Simulation summary

CaZnTi2O6 (R3, rhombohedral) was studied in DFT (r2SCAN), where its crystal density equals 4.43 g/cm3, its energy above the lowest-energy combination of other phases equals 31 meV per atom and its atomization energy per atom equals 6.02 eV atom⁻¹.
Within DFT (r2SCAN), Ra3CaO4 (C2/m, monoclinic) is found to have a magnetic moment of 0.0 μB per atom.
Within the study of a defect (r²SCAN, against HSE06's band edges, with one trapped carrier's self-interaction removed), magnesium at the indium position (Mg_{In}) in In2AlN3 (Cmc21, orthorhombic) is found to have a ΔE_f of the defect at midgap under optimal growth conditions for its formation of 1.15 eV.
Ti6C2N (P42/mnm, tetragonal) was studied in DFT (r2SCAN), where its E_f equals -1.0 eV atom⁻¹.
The oxygen vacancy (V_{O}) in TlY(BO3)2 (R-3, rhombohedral) was studied in the study of a defect (r²SCAN, against HSE06's band edges), where its ΔE_f of the defect at midgap under optimal growth conditions for its formation equals 3.31 eV.
Experiment gives GeS (Pnma) a formation enthalpy of -69 kJ/mol (298 K). germanium monosulfide (Cmcm, orthorhombic) was studied in r²SCAN+D4, where its E_f equals -0.3 eV atom⁻¹.
Y3In (10-12) (P63/mmc, hexagonal) was studied in DFT (r2SCAN), where its surface formation energy equals 1.1 J/m^2.
Within hybrid DFT (HSE06), La2Ta2(PO4)4(SO4)(SeO4) (P1, triclinic) is found to have a calculated smallest direct gap of 4.71 eV, a calculated band gap in the presence of spin-orbit coupling of 4.68 eV, a crystal density of 3.83 g/cm3 and an energy above the lowest-energy combination of other phases of 59 meV per atom.
CaLa5S8 (I-4) was studied in DFT (r2SCAN), where its E_f equals -2.5 eV atom⁻¹.
lithiowodginite (LiTa3O8) was studied in r²SCAN+rVV10, where its crystal density equals 8.29 g/cm3, its energy above the lowest-energy combination of other phases equals -9 meV per atom and its atomization energy per atom equals 7.20 eV atom⁻¹.
PtIn (P63/mmc, hexagonal) was studied in DFT (r2SCAN), where its E_f equals -0.6 eV atom⁻¹.
Nd2Fe4Ir13 (0001) (R3m, rhombohedral) was studied in DFT (r2SCAN), where its surface formation energy equals 2.3 J/m^2.